When Fe5Co3Pd2 (P4/mmm) is calculated with PBEsol+DMFT, the largest paramagnetic-state d-shell local moment at long times is 2.763 μ_B and the highest instantaneous on-site magnetic moment of the d electrons is 2.907 μ_B.
When BaSrFe4Se8 (P4/m) is calculated with PBEsol+DMFT (remark: not the ground state), the largest paramagnetic-state d-shell local moment at long times is 2.314 μ_B and the highest instantaneous on-site magnetic moment of the d electrons is 2.666 μ_B.
We ran PBEsol+DMFT on a neutral aluminum vacancy (14-fold site) in ScFe4Al8 (#139) (calculated in a cell of 26 atoms) and found that its largest paramagnetic-state d-shell local moment at long times is 1.107 μ_B and its highest instantaneous on-site magnetic moment of the d electrons is 1.975 μ_B.
We ran PBEsol+DMFT on gamma′-Ni3Al (#221) and found that its largest paramagnetic-state d-shell local moment at long times is 0.152 μ_B and its highest instantaneous on-site magnetic moment of the d electrons is 0.999 μ_B.
When a substitutional fluorine impurity at the boron site in CuBC4N4 (#215) (1 out of 4) is calculated with PBEsol+DMFT, the largest paramagnetic-state d-shell local moment at long times is 0.007 μ_B and the highest instantaneous on-site magnetic moment of the d electrons is 0.358 μ_B.
We ran PBEsol+DMFT on VSe2H (#160) and found that its largest paramagnetic-state d-shell local moment at long times is 0.000 μ_B and its highest instantaneous on-site magnetic moment of the d electrons is 1.760 μ_B.
When tau-MnAl (P4/mmm) is calculated with PBEsol+DMFT, the largest paramagnetic-state d-shell local moment at long times is 2.463 μ_B and the highest instantaneous on-site magnetic moment of the d electrons is 2.898 μ_B.
We ran PBEsol+DMFT on MnRuNiGa (F-43m) and found that its largest paramagnetic-state d-shell local moment at long times is 3.440 μ_B and its highest instantaneous on-site magnetic moment of the d electrons is 3.630 μ_B.
We ran PBEsol+DMFT on a neutral nickel vacancy in ScNi2P2 (#139) (calculated in a cell of 25 atoms) and found that its largest paramagnetic-state d-shell local moment at long times is 0.035 μ_B and its highest instantaneous on-site magnetic moment of the d electrons is 0.960 μ_B.
When a neutral Fe vacancy in FeGa4 (Im-3m) (25-atom cell) is calculated with PBEsol+DMFT, the largest paramagnetic-state d-shell local moment at long times is 0.618 μ_B and the highest instantaneous on-site magnetic moment of the d electrons is 1.784 μ_B.
We ran PBEsol+DMFT on a neutral Cr vacancy (site 1 of 2) in Cr2TiZr2N5 (R3m) (40-atom cell) (remark: not the ground state) and found that its largest paramagnetic-state d-shell local moment at long times is 2.216 μ_B and its highest instantaneous on-site magnetic moment of the d electrons is 2.623 μ_B.
When Rb2MnF5 (#123) is calculated with PBEsol+DMFT, the largest paramagnetic-state d-shell local moment at long times is 3.913 μ_B and the highest instantaneous on-site magnetic moment of the d electrons is 3.964 μ_B.
We ran PBEsol+DMFT on HfTiTaFe (#69) and found that its largest paramagnetic-state d-shell local moment at long times is 0.550 μ_B, its highest instantaneous on-site magnetic moment of the d electrons is 1.757 μ_B and its quasiparticle mass enhancement is 1.375.
When PtFe (#51) is calculated with PBEsol+DMFT, the largest paramagnetic-state d-shell local moment at long times is 2.480 μ_B and the highest instantaneous on-site magnetic moment of the d electrons is 2.760 μ_B.
When HfFePtAl (#216) is calculated with PBEsol+DMFT, the largest paramagnetic-state d-shell local moment at long times is 1.181 μ_B and the highest instantaneous on-site magnetic moment of the d electrons is 1.933 μ_B.
We ran PBEsol+DMFT on Co substituting for Ru in NbRuNiAl (I-4m2) (1 in 8) and found that its largest paramagnetic-state d-shell local moment at long times is 0.381 μ_B and its highest instantaneous on-site magnetic moment of the d electrons is 1.708 μ_B.
When Fe2Co (#187) is calculated with PBEsol+DMFT, the largest paramagnetic-state d-shell local moment at long times is 0.702 μ_B and the highest instantaneous on-site magnetic moment of the d electrons is 1.951 μ_B.
We ran PBEsol+DMFT on a Ru2Co3Ni2(010) slab (#8) (5.3 Å thick) and found that its largest paramagnetic-state d-shell local moment at long times is 1.102 μ_B, its highest instantaneous on-site magnetic moment of the d electrons is 1.714 μ_B and its quasiparticle mass enhancement is 2.268.
When a two-dimensional structure of MnTeMoO6 (#18) (2 layers thick) is calculated with PBEsol+DMFT (remark: not the ground state), the largest paramagnetic-state d-shell local moment at long times is 4.841 μ_B and the highest instantaneous on-site magnetic moment of the d electrons is 4.857 μ_B.
When a neutral molybdenum vacancy in MoNi7 (#225) (calculated in a cell of 32 atoms) is calculated with PBEsol+DMFT, the largest paramagnetic-state d-shell local moment at long times is 0.349 μ_B and the highest instantaneous on-site magnetic moment of the d electrons is 1.802 μ_B.
When Ta2Rh2In (#139) is calculated with PBEsol+DMFT, the largest paramagnetic-state d-shell local moment at long times is 0.097 μ_B, the highest instantaneous on-site magnetic moment of the d electrons is 1.215 μ_B and the quasiparticle mass enhancement is 1.083.
When Heusler NbCo2Al (#225) is calculated with PBEsol+DMFT, the largest paramagnetic-state d-shell local moment at long times is 0.545 μ_B, the highest instantaneous on-site magnetic moment of the d electrons is 1.706 μ_B and the quasiparticle mass enhancement is 2.001.
We ran PBEsol+DMFT on La2NiTiO6 (#148) (remark: not the ground state) and found that its largest paramagnetic-state d-shell local moment at long times is 1.842 μ_B and its highest instantaneous on-site magnetic moment of the d electrons is 1.891 μ_B.
We ran PBEsol+DMFT on a substitutional aluminum impurity at the germanium site (next to 4 Co, 1 Pd and 4 Pt) in PdPtCo2Ge2 (#99) (1 out of 8) and found that its largest paramagnetic-state d-shell local moment at long times is 0.712 μ_B and its highest instantaneous on-site magnetic moment of the d electrons is 1.518 μ_B.